Computed values

PBE gives Fe3Pt2Ni3 (space group P-4m2, #115) an a-axis lattice constant of 3.696 Å, a cell parameter along the c axis of 7.397 Å, a density of 12.06 g/cm3 and an average distance from each atom to its closest neighbor of 2.594 Å. PBE gives Sc5InN6 (space group P2/m) (-2% uniaxial strain along [010]) an a-axis lattice constant of 5.594 Å, a b of 3.154 Å, a cell parameter along the c axis of 7.890 Å, a density of 5.053 g/cm3, an average distance from each atom to its closest neighbor of 2.235 Å and a min. N–1NN distance of 2.211 Å. PBEsol predicts that GaAlNP (space group P3m1) (at 1.5 GPa) has an a-axis lattice constant of 3.495 Å, a cell parameter along the c axis of 11.58 Å, a density of 3.843 g/cm3, an average distance from each atom to its closest neighbor of 2.061 Å, a min. Al–1NN distance of 1.888 Å and a longest Al bond length in the first coordination shell of 2.329 Å. PBE predicts that Ba3Ti2PbO9 (space group Amm2, #38) (at 16 gigapascals) has an a-axis lattice constant of 4.019 Å, a b of 16.95 Å, a cell parameter along the c axis of 5.645 Å, a density of 7.418 g/cm3, an average distance from each atom to its closest neighbor of 2.109 Å and a min. Pb–1NN distance of 2.009 Å. PBE+U predicts that Fe6GeO8 (space group Cc, #9) has an a-axis lattice constant of 7.056 Å, a b of 12.21 Å, a cell parameter along the c axis of 11.80 Å and a conventional unit-cell parameter β of 90.10 deg. PBEsol predicts that CoNi3Ge2Si2 (space group Pm, #6) has an a-axis lattice constant of 5.291 Å, a b of 3.259 Å, a cell parameter along the c axis of 5.721 Å, a density of 7.345 g/cm3, an average distance from each atom to its closest neighbor of 2.288 Å and a conventional unit-cell parameter β of 90.06 deg. PBE gives PdNiZn2 (space group P4/mmm, #123) an a-axis lattice constant of 3.033 Å, a cell parameter along the c axis of 5.780 Å, a density of 9.239 g/cm3 and an average distance from each atom to its closest neighbor of 2.558 Å. PBE gives TaNbVN3 (space group P-6, #174) ((0001)-plane biaxial strain: -4.5%) an a-axis lattice constant of 4.902 Å, a cell parameter along the c axis of 2.913 Å, a density of 10.05 g/cm3, an average distance from each atom to its closest neighbor of 2.013 Å, a min. V–1NN distance of 2.061 Å and a longest V bond length in the first coordination shell of 2.061 Å.